Ta2W4Mo (space group R-3m) was studied in PBEsol, where its density of states within about 0.4 eV of the Fermi energy equals 0.412 states/eV per atom.

Within rVV10, substitutional aluminum on the tin site in NbSnS2Se2 (space group P-3m1) (1/4 substitution) is found to have a density of states within about 0.4 eV of the Fermi energy of 0.363 states/eV per atom.

I substituting for Te (site 1 of 4) in Hf3S2Te4 (space group P3m1) (1 in 16) was studied in r2SCAN+SOC, where its density of states within about 0.4 eV of the Fermi energy equals 0.252 states/eV per atom.

Substitutional magnesium on the silver site (site 2 of 3) in Pt3Ag5 (space group P4/mmm) (1/20 substitution) was studied in HSE06, where its density of states within about 0.4 eV of the Fermi energy equals 0.507 states/eV per atom.

Within PBEsol, TiNiSb (space group F-43m) is found to have a density of states within about 0.4 eV of the Fermi energy of 1.259 states/eV per atom.

A15 V3Pt (space group Pm-3n) was studied in PBEsol, where its density of states within about 0.4 eV of the Fermi energy equals 1.226 states/eV per atom, its shear modulus (VRH average) equals 106.1 GPa, its Young's modulus (Voigt–Reuss–Hill average) equals 277.5 GPa, its second-order elastic constant C11 equals 431.3 GPa, its second-order elastic constant C12 equals 144.8 GPa and its second-order elastic constant C44 equals 86.68 GPa.

Within HSE06, Cu substituting for Pt in Pt6Pd2B (space group Fm-3m) (1 in 24) is found to have a density of states within about 0.4 eV of the Fermi energy of 0.863 states/eV per atom.

Within r2SCAN+rVV10, SnPt4Se10 (space group P-3m1) is found to have a density of states within about 0.4 eV of the Fermi energy of 0.176 states/eV per atom.

Within HSE06, a neutral As vacancy (4-fold site) in LaCoAs2 (space group I4/mmm) (32-atom cell) (remark: doubtful: the run may have ended in a false, metastable or unconverged electronic or spin state) is found to have a density of states within about 0.4 eV of the Fermi energy of 0.228 states/eV per atom, a spin polarisation near the Fermi level of -13.38 %, a total spin magnetic moment of the cell of 16.45 Bohr magnetons and a largest local magnetic moment (spin contribution) of 2.076 Bohr magnetons.

Substitutional bismuth on the germanium site (site 2 of 3) in BaSrGe3 (space group C2/c) (1/18 substitution) was studied in HSE06, where its density of states within about 0.4 eV of the Fermi energy equals 0.328 states/eV per atom.

Within r2SCAN+rVV10, Zr substituting for Ti (8-fold site) in Ti4WRu3 (space group P4/mmm) (1 in 16) is found to have a density of states within about 0.4 eV of the Fermi energy of 0.520 states/eV per atom.

Within r2SCAN+SOC, substitutional silver on the indium site in ZnIn2 (space group Fm-3m) (1/16 substitution) (remark: doubtful) is found to have a density of states within about 0.4 eV of the Fermi energy of 0.354 states/eV per atom.

Within r2SCAN+D3(BJ), Ta5Nb2MoC8 (space group C2/m) is found to have a density of states within about 0.4 eV of the Fermi energy of 0.319 states/eV per atom.

Substitutional indium on the titanium site in Ti2SnS6 (space group P-31m) (1/6 substitution) was studied in rev-vdW-DF2, where its density of states within about 0.4 eV of the Fermi energy equals 0.326 states/eV per atom.

Within rVV10, Ta2CSe2 (space group C2/m) is found to have a density of states within about 0.4 eV of the Fermi energy of 0.228 states/eV per atom.

Neutral interstitial oxygen in MgNiZn11 (space group P-1) (supercell of 26 atoms) was studied in PBEsol, where its density of states within about 0.4 eV of the Fermi energy equals 0.284 states/eV per atom.

Within WC, substitutional palladium on the platinum site (site 1 of 3) in Zr3Pt4 (space group R-3) (1/16 substitution) is found to have a density of states within about 0.4 eV of the Fermi energy of 0.663 states/eV per atom.

Within HSE06, substitutional gallium on the platinum site in L12 Pt3In (1/24 substitution) is found to have a density of states within about 0.4 eV of the Fermi energy of 0.427 states/eV per atom.

Mg3Ag2Ga9 (space group C2/m) was studied in N12 (remark: doubtful), where its density of states within about 0.4 eV of the Fermi energy equals 0.292 states/eV per atom.

Within WC, a neutral strontium vacancy defect in Sr2ZnGa4Al3 (space group P-4m2) (supercell of 30 atoms) is found to have a density of states within about 0.4 eV of the Fermi energy of 0.319 states/eV per atom.

Neutral interstitial oxygen in SrPd2ZnGa (space group I-4m2) (supercell of 25 atoms) was studied in OFR2, where its density of states within about 0.4 eV of the Fermi energy equals 0.403 states/eV per atom.

ordered Hf0.5Ti0.5Te3 (space group P1) was studied in HSE12s, where its density of states within about 0.4 eV of the Fermi energy equals 0.270 states/eV per atom.

Within PBEsol, a neutral boron vacancy defect (9-fold site) in TaW2B4 (space group Immm) (supercell of 35 atoms) is found to have a density of states within about 0.4 eV of the Fermi energy of 0.310 states/eV per atom.

Substitutional aluminum on the magnesium site in Mg4Pd3In (space group P4/mmm) (1/16 substitution) was studied in LDA, where its density of states within about 0.4 eV of the Fermi energy equals 0.332 states/eV per atom.